Simulation summary

At the r²SCAN level, neutral antisite Hg on the Se sublattice (HgSe) (next to 1 Hg and 3 Zn) in Hg3 S4 Se2 Zn3 (Cm) (36-atom supercell, referenced to the pure elements) (remark: doubtful: it includes the strain energy of another functional's geometry) shows an energy of formation of 3.17 eV.

According to LAK, neutral antisite Sn on the Pb sublattice (SnPb) (next to 3 Se and 3 Te) in Pb2 Se2 Sn1 Te1 (P3m1) (24-atom supercell, referenced to the pure elements) (remark: doubtful: it includes the strain energy of another functional's geometry) has an energy of formation of 0.54 eV.

At the OFR2 level, a neutral Ag self-interstitial (Ag_i) in Ag2 Bi1 F8 Sr1 (P-1) (36-atom supercell, referenced to the pure elements) (remark: doubtful: it includes the strain energy of another functional's geometry) shows an energy of formation of 0.47 eV.

According to HSE06, a neutral Zr vacancy (next to 4 Ag and 8 Zr) in HfZr4Ag (P4/mmm) (24-atom cell, from the pure elements) (remark: doubtful: it includes the strain energy of another functional's geometry) has an energy of formation of 2.41 eV.

At the HSE06 level, a neutral Au vacancy (VAu) in Al2 Au1 Ti1 (P4/mmm) (32-atom supercell, referenced to the pure elements) (remark: doubtful: it includes the strain energy of another functional's geometry) shows an energy of formation of 2.72 eV.

According to r²SCAN, a neutral B vacancy (VB) in Al2 B3 Ga1 N6 (P31m) (36-atom supercell, referenced to the pure elements) has an energy of formation of 6.51 eV.

At the GGA-PBEsol level, a neutral Ag vacancy (site 2 of 2) in PdAuAg6 (P-6m2) (24-atom cell, from the pure elements) shows an energy of formation of 1.19 eV.

According to BLYP, neutral antisite Hf on the Ru sublattice (HfRu) in Hf1 Ni1 Ru1 Si2 (I-4m2) (25-atom supercell, referenced to the pure elements) (remark: doubtful: it includes the strain energy of another functional's geometry) has an energy of formation of 2.42 eV.

According to optB88-vdW, neutral antisite Pt on the Ge sublattice (PtGe) (site 3 of 3) in Ge3 Ni1 Pd4 Pt1 (P1) (27-atom supercell, referenced to the pure elements) (remark: doubtful: it includes the strain energy of another functional's geometry) has an energy of formation of 2.43 eV.

According to PET-OMat-S (machine-learned potential), neutral antisite Y on the Fe sublattice (YFe) in C1 Fe2 Si2 Y2 (C2/m) (28-atom supercell, referenced to the pure elements) has an energy of formation of 4.07 eV.

At the r2SCAN+rVV10 level, a neutral As self-interstitial (As_i) in As1 Ga4 P3 (Pm) (32-atom supercell, referenced to the pure elements) (remark: doubtful: it includes the strain energy of another functional's geometry) shows an energy of formation of 4.12 eV.

According to r²SCAN, neutral antisite Au on the Cu sublattice (AuCu) (4-fold site) in As4 Au1 Ba2 Cu3 (P-4m2) (40-atom supercell, referenced to the pure elements) has an energy of formation of -0.03 eV.

At the GGA-PBEsol level, a neutral Ga vacancy (VGa) (next to 5 Ga) in Cu1 Ga6 Sr1 (P4/mmm) (32-atom supercell, referenced to the pure elements) shows an energy of formation of 1.02 eV.

According to GGA-PBEsol, a neutral Sr vacancy (VSr) (next to 3 Ba and 5 Sr) in Ba2 Sr7 (P-3m1) (supercell of 36 atoms, under barium-rich conditions) has an energy of formation of 0.96 eV.

According to MACE-MPA-0 (machine-learned potential), a neutral Zr vacancy (VZr) in N1 Ti2 Zr1 (Cmmm) (36-atom supercell, referenced to the pure elements) has an energy of formation of 3.46 eV.

According to GGA-PBEsol, a neutral Zr vacancy (VZr) (site 2 of 2) in Pt4 Sb4 Zr3 (I-42m) (33-atom supercell, referenced to the pure elements) has an energy of formation of 4.34 eV.

According to GGA-PBEsol, a neutral Sr vacancy (VSr) in Ir1 N3 Sr3 (P63/m) (28-atom supercell, referenced to the pure elements) has an energy of formation of 2.50 eV.

At the MACE-MPA-0 (machine-learned potential) level, a neutral Si interstitial in Sr9CaSi6 (C2/m) (32-atom cell, from the pure elements) shows an energy of formation of 0.52 eV.

According to MS1, a neutral Ge vacancy (VGe) in cristobalite-type germanium oxide (P41212) (supercell of 24 atoms, under oxygen-rich conditions) has an energy of formation of 6.32 eV.

According to MACE-MPA-0 (machine-learned potential), neutral antisite Sc on the Ir sublattice (ScIr) in Bi1 Ir1 Sc1 (F-43m) (24-atom supercell, referenced to the pure elements) has an energy of formation of 1.64 eV.

According to r²SCAN, a neutral Pd vacancy (VPd) in F4 Pb1 Pd1 (I4/mcm) (24-atom supercell, referenced to the pure elements) has an energy of formation of 1.47 eV.

According to GGA-PBEsol, a neutral Co-on-P antisite in CoPTe (Pmn21) (24-atom cell, from the pure elements) has an energy of formation of 2.67 eV.

At the r2SCAN-L level, neutral antisite Zn on the Ca sublattice (ZnCa) in Ca1 Si1 Zn1 (P63/mmc) (24-atom supercell, referenced to the pure elements) (remark: doubtful: it includes the strain energy of another functional's geometry) shows an energy of formation of 2.77 eV.

At the HSE06 level, a neutral Se vacancy (next to 1 Ga and 1 In) in InGaSe3 (Cc) (30-atom cell, from the pure elements) shows an energy of formation of 1.40 eV.

At the GGA-PBEsol level, a neutral Bi interstitial in BaLaFeBiO6 (Cm) (30-atom cell, from the pure elements) shows an energy of formation of 5.18 eV.

At the optB86b-vdW level, a neutral Bi vacancy (VBi) (site 1 of 2) in Au1 Bi5 Ca8 (I-4) (28-atom supercell, referenced to the pure elements) (remark: doubtful: it includes the strain energy of another functional's geometry) shows an energy of formation of 2.81 eV.

According to MACE-MPA-0 (machine-learned potential), a neutral Zr vacancy (7-fold site) in Zr5Si4 (P63/mcm) (36-atom cell, Si-rich) has an energy of formation of 1.57 eV.

At the r²SCAN level, a neutral Au vacancy (VAu) in Au1 Bi2 Ca1 (P4/nmm) (32-atom supercell, referenced to the pure elements) shows an energy of formation of 0.28 eV.

At the LDA level, a neutral Se vacancy (site 4 of 7) in Cs3SnPSe7 (P-1) (24-atom cell, from the pure elements) (remark: doubtful: it includes the strain energy of another functional's geometry) shows an energy of formation of 0.71 eV.

According to HSE06, a neutral B vacancy (VB) (site 2 of 2) in B3 Cd5 F1 O9 (Cm) (36-atom supercell, referenced to the pure elements) (remark: doubtful: it includes the strain energy of another functional's geometry) has an energy of formation of 8.52 eV.

According to rev-vdW-DF2, neutral antisite Zr on the Bi sublattice (ZrBi) in Bi1 Hf1 Zr1 (I4mm) (27-atom supercell, referenced to the pure elements) (remark: doubtful: it includes the strain energy of another functional's geometry) has an energy of formation of 1.09 eV.

At the PET-MAD-S 1.6 (machine-learned potential) level, neutral interstitial H (H_i) in B2 V1 W2 (P4/mbm) (30-atom supercell, referenced to the pure elements) shows an energy of formation of 0.78 eV.